Computed values

Formula & Space group & System & observed & Method & Remark & Result \\
\hline
TeSe2 & C2/m & nanosheet, 2 layers & - & LDA & - & electron band mass 0.23 m_0 \\
BaSrRhGe & R3m & (11-20) slab, 6.5 Å film & - & r2SCAN+SOC & - & computed band gap 0.00 eV \\
CrIn2Se4 & Imma & - & - & LDA & - & electronic density of states near the Fermi level (within about 0.4 eV) 0.321 states/eV per atom; spin polarisation in the vicinity of the Fermi level 23.01 %; highest spin moment of any atom 3.672 μB \\
CaFe2Al3 & Cmcm & neutral Ca vacancy, 24-atom cell & - & HSE & - & electronic density of states near the Fermi level (within about 0.4 eV) 0.328 states/eV per atom; spin polarisation in the vicinity of the Fermi level 3.51 %; total spin magnetic moment of the cell 16.94 μB; highest spin moment of any atom 2.492 μB \\
FeRh4Si2 & R-3m & (0001) slab, 19.9 Å film & - & SOGGA & - & net magnetization 0.61 Bohr magnetons per atom \\
Ba2PN3 & P-1 & (001) slab, 12.5 Å film & - & GGA-PBEsol & - & ionisation energy 3.40 eV \\
chalcopyrite ZnSiP2 & I-42d & - & band gap = 2.05 eV (chalcopyrite, single crystal, 298 K, approximate value) & HSEsol+SOC & - & computed maximum gap around the Fermi energy 1.863 eV; computed energy gap between occupied and unoccupied states 1.863 eV \\
PbCd3S3Se & Cm & neutral Pb-site vacancy (VPb) (next to 2 S and 2 Se), 32-atom cell & - & r²SCAN & doubtful & total spin magnetic moment of the cell 0.223 μB; highest spin moment of any atom 0.042 μB \\
FePt2 & I4/mmm & - & - & GGA-PBEsol & - & cell volume per atom 13.9 Å3/atom \\
famatinite Cu3SbS4 & - & substitutional Ta on the Cu site (TaCu) (site 1 of 2), 1 in 12 & - & r²SCAN & - & ΔE_sub -0.63 eV \\
RuNiGaAl & Pmmm & neutral Ni on the Al site (NiAl), 32-atom cell, from the pure elements & - & HSE & doubtful: it includes the strain energy of another functional's geometry & energy of formation 1.93 eV \\
La2ZnVO6 & R-3 & (11-20) slab, 8.4 Å film & - & HSE & doubtful: the result may have an error that comes from the set-up or the analysis & highest spin moment of any atom 0.815 μB \\
TiSnS2Se2 & P3m1 & - & - & HSE06+D3(BJ) & - & computed maximum gap around the Fermi energy 0.800 eV; computed energy gap between occupied and unoccupied states 0.800 eV \\
TiPt4S3Se7 & P3m1 & neutral Se on the S site (SeS) (site 3 of 3), 45-atom cell, from the pure elements & - & N12 & doubtful: it includes the strain energy of another functional's geometry & energy of formation -0.19 eV \\
Hf2Co7NiGa6 & Fmm2 & - & - & r²SCAN & - & electronic density of states near the Fermi level (within about 0.4 eV) 0.630 states/eV per atom; energy of mixing ΔE_mix (reference states: HfCo4Ga3 and HfNi4Ga3, both in space group P4/mmm) 6.789 meV per atom \\
CaHgGe & P4/nmm & - & - & PET-OMat-S (machine-learned potential) & - & cell volume per atom 24.7 Å3/atom \\